First-principles data

## BaSrCa2Cu2N2 (Amm2)
HSE06 results
mixing energy relative to SrCaCuN and BaCaCuN in the Cmcm structure: 0.932 meV per atom

## Li4Ba2Cd4Si3Ge (Cm)
PET-OMat-S (machine-learned potential) results
vt (polycrystal): 2.329 km s⁻¹
ΘD (elastic): 271.1 K

## CoAl6Ge2 (P31m), neutral antisite Al on the Ge sublattice (AlGe), 27-atom cell, from the pure elements
r2SCAN results
remark: doubtful
formation enthalpy: 0.22 eV

## VAlO3(110) (P21/m), 10.4 Å film
HSE06 results
remark: not the ground state
average nearest-neighbor distance: 1.804 Å
film thickness (nucleus to nucleus): 9.899 Å
minimum atomic pair distance r_min: 1.685 Å

## K2Mo3As3 (P-6m2), neutral H at an interstitial site (H_{i}), 32-atom cell, from the pure elements
LDA results
remark: doubtful: it includes the strain energy of another functional's geometry
formation enthalpy: -1.09 eV

## ScRhCuAl(110) (F-43m), 6.5 Å film
HISS results
remark: doubtful: it includes the strain energy of another functional's geometry
E_surf: 1.49 J m-2

## Mg4Pb4S7Se (C2/m), Li substituting for Mg (next to 5 S and 1 Se), 1 in 8
HSE06 results
calculated widest band gap in the vicinity of the Fermi level: 1.040 eV
calculated energy gap between occupied and unoccupied states: 0.000 eV

## La2FeAlO6 (R-3), neutral antisite Fe on the Al sublattice (FeAl), 40-atom cell
r2SCAN results
remark: not the ground state
mean outward NN displacement Δr around the defect: 0.079 Å
largest atomic shift in the host crystal: 0.131 Å

## Au5Zn4Ge (P4/mmm), (101) surface, 12.5 Å film
vdW-DF results
remark: doubtful: it includes the strain energy of another functional's geometry
E_surf: 1.11 J m-2

## Ba9SrCa2 (P4/mmm), neutral O interstitial, 24-atom cell, from the pure elements
MACE-MPA-0 (machine-learned potential) results
formation enthalpy: -5.06 eV

## Sc3Pt2Ag3 (P-62m)
MACE-MPA-0 (machine-learned potential) results
E_f: -0.72 eV/atom

## Mg2Pt(101) (I4/mcm), 18.9 Å film
PBEsol results
E_surf: 1.25 J m-2

## BaMgGe (P213)
vdW-DF-C09 results
hole conductivity effective mass (directional harmonic mean): 0.495 m_e

## NiGaO3 (R-3), (100) surface, 8.2 Å film
HSE06 results
remark: doubtful: it includes the strain energy of another functional's geometry
E_surf: 1.14 J m-2

## CaPb4S5(010) (Immm), 8.8 Å film
r2SCAN results
EA: 3.09 eV

## Ca2Pd2Bi(010) (C2/c), 11.3 Å film
PBEsol results
workfunction: 3.58 eV

## Hf6PtTe2 (P-62m)
PBEsol results
remark: without LO-TO splitting
maximum zone-center phonon frequency (no LO-TO splitting): 185 cm-1

## FePdSb4(001) (P21/c), 9.6 Å film
PBEsol results
E_surf: 0.53 J m-2

## Nb6Mo(100) (C2/m), 10.2 Å film
HSE06 results
near-Fermi-level density of states (DOS, window half-width ≈ 0.2 eV): 0.999 states/eV per atom

## Cr3HfTi2N6 (P3m1), neutral vacancy on the N sublattice (VN) (site 4 of 6), 48-atom cell, from the pure elements
r²SCAN+rVV10 results
remark: doubtful: it includes the strain energy of another functional's geometry
formation enthalpy: 3.02 eV

## RbO8 (P4/mmm), neutral vacancy on the O sublattice (VO), 36-atom cell, O-rich
r²SCAN+D4 results
formation enthalpy: 1.26 eV

## ZrVAg2Ga4 (P4mm)
PBEsol results
mean atomic volume: 16.3 Å³/atom

## VGa2O4 (Imma), neutral vacancy on the O sublattice (v_{O}) (next to 2 Ga and 2 V), 28-atom cell
PBEsol results
near-Fermi-level density of states (DOS, window half-width ≈ 0.4 eV): 0.294 states/eV per atom
total spin moment ms of the cell: 0.000 Bohr magnetons
maximum atom-resolved spin moment: 1.866 Bohr magnetons

## ZrRhGe (Pnma), (010) surface, 4.0 Å film
r2SCAN results
average nearest-neighbor distance: 2.538 Å
film thickness (nucleus to nucleus): 2.767 Å
minimum atomic pair distance r_min: 2.498 Å

## HfTi3Cu2 (P4mm), neutral Ti vacancy (12-fold site), 24-atom cell, from the pure elements
PET-OMat-S (machine-learned potential) results
formation enthalpy: 2.70 eV

## wurtzite magnesium telluride (P63mc)
rMS-RPBEl results
calculated widest band gap in the vicinity of the Fermi level: 3.122 eV
calculated energy gap between occupied and unoccupied states: 3.122 eV
experiment: band gap 3.49 eV (β, wurtzite, direct)

## FeZrBr6 (C2/m)
r²SCAN0 results
remark: doubtful
calculated widest band gap in the vicinity of the Fermi level: 4.313 eV

## Fr4RbBr5(010) (Immm), 14.5 Å film
sX-LDA results
EA: 1.91 eV

## ZrNiGe2 (P4/nmm), Ti substituting for Zr, 1 in 8
r²SCAN+SOC results
near-Fermi-level density of states (DOS, window half-width ≈ 0.4 eV): 0.632 states/eV per atom

## ZrTaSi, (001) surface slab, about 7 Å thick (on the ordered crystal's own axes), with Hf for the outermost Zr
r2SCAN results
workfunction: 3.26 eV

## Ca12Sn2SiGeO4 (Pmm2)
r2SCAN results
mean atomic volume: 21.7 Å³/atom

## RbKMgH4 (I4mm), neutral K-on-Rb antisite, 63-atom cell, from the pure elements
PBEsol results
formation enthalpy: -0.06 eV